Simulation summary

triclinic Cr$_2$XeF$_{10}$ (space group P-1) was studied in r2SCAN+U+rVV10 shifted to the HSE06 gap, where its refractive index at 35° from [001] at a wavelength of 589 nm equals 1.64, its index of refraction at 37° to the a-axis for a wavelength of 589 nm equals 1.69 and its principal refractive index at 589 nm (9° from b) equals 1.84.
monoclinic WBaF$_5$ (space group C2/c) was studied in r2SCAN+U shifted to the HSE06 gap, where its b-axis refractive index at 589 nm equals 1.52, its refractive index at 3° from [001] at a wavelength of 589 nm equals 1.52 and its n(589 nm) nearly ⊥ bc equals 1.53.
Within r2SCAN+U shifted to the HSE06 gap, CdFeNpO6 (space group P42nm) is found to have an ordinary-ray index of refraction at a wavelength of 589 nm of 2.58 and a RI at 589 nm (along c) of 2.63.
Within r2SCAN shifted to the HSE06 gap, Ce2Te7O17Cl2 (space group P2/c) is found to have a n(589 nm) nearly ⊥ bc of 2.16, a b-axis refractive index at 589 nm of 2.21 and a refractive index at 3° from [001] at a wavelength of 589 nm of 2.23.
Within r2SCAN+rVV10 shifted to the HSE06 gap, trigonal CdPmTlCl$_6$ (space group P-31c) is found to have an ordinary-ray index of refraction at a wavelength of 589 nm of 1.85 and a RI at 589 nm (along c) of 1.84.
Al(HPO4)(H2PO4)·H2O (space group P21/c) was studied in r2SCAN+rVV10 shifted to the HSE06 gap, where its index of refraction at 44° to the a-axis for a wavelength of 589 nm equals 1.56, its b-axis refractive index at 589 nm equals 1.57 and its refractive index at 23° from [001] at a wavelength of 589 nm equals 1.58.
Within r2SCAN shifted to the HSE06 gap, trigonal Al$_2$Rb$_2$Sb$_2$O$_7$ (space group P-3m1) is found to have an ordinary-ray index of refraction at a wavelength of 589 nm of 1.82 and a RI at 589 nm (along c) of 1.75.
Within r2SCAN+U shifted to the HSE06 gap, orthorhombic Rb$_2$Fe$_2$O$_9$As$_2$ (space group Pnma) is found to have a refractive index n$_a$ at 589 nm of 1.87, a b-axis refractive index at 589 nm of 1.85 and a RI at 589 nm (along c) of 1.80.
Within r2SCAN shifted to the HSE06 gap, monoclinic HoTb$_2$Li$_3$Se$_6$ (space group C2/m) is found to have a n(589 nm, E ⊥ ab) of 2.54, a refractive index n$_a$ at 589 nm of 2.69 and a b-axis refractive index at 589 nm of 2.69.
Bi4MnTe7 (space group C2/m) was studied in r2SCAN+rVV10 shifted to the HSE06 gap, where its b-axis refractive index at 589 nm equals 5.88, its n(589 nm) nearly ⊥ bc equals 5.48 and its refractive index at 4° from [001] at a wavelength of 589 nm equals 5.56.
Within r2SCAN shifted to the HSE06 gap, orthorhombic AgK$_3$O$_2$ (space group Pnnm) is found to have a refractive index n$_a$ at 589 nm of 1.89, a b-axis refractive index at 589 nm of 1.90 and a RI at 589 nm (along c) of 1.83.
orthorhombic Sn$_2$SrTe$_3$ (space group Pmc2$_1$) was studied in r2SCAN+rVV10 shifted to the HSE06 gap, where its refractive index n$_a$ at 589 nm equals 4.24, its b-axis refractive index at 589 nm equals 4.83 and its RI at 589 nm (along c) equals 4.91.
Within r2SCAN+rVV10 shifted to the HSE06 gap, hexagonal indium(II) sulfide (space group P-6m2) is found to have an ordinary-ray index of refraction at a wavelength of 589 nm of 2.71 and a RI at 589 nm (along c) of 2.94.
Within r2SCAN+rVV10 shifted to the HSE06 gap, monoclinic C$_2$H$_6$KNO$_4$S$_2$ (space group P2$_1$/c) is found to have an index of refraction at 20° to the a-axis for a wavelength of 589 nm of 1.61, a b-axis refractive index at 589 nm of 1.61 and a refractive index at 38° from [001] at a wavelength of 589 nm of 1.62.
monoclinic C$_8$H$_6$N$_3$NaO$_2$ (space group C2/c) was studied in r2SCAN+rVV10 shifted to the HSE06 gap, where its refractive index at 29° from [001] at a wavelength of 589 nm equals 1.77, its b-axis refractive index at 589 nm equals 1.78 and its index of refraction at 25° to the a-axis for a wavelength of 589 nm equals 1.93.
Within r2SCAN+rVV10 shifted to the HSE06 gap, rhombohedral ThOBr (space group R-3m) is found to have an ordinary-ray index of refraction at a wavelength of 589 nm of 3.19 and a RI at 589 nm (along c) of 1.72.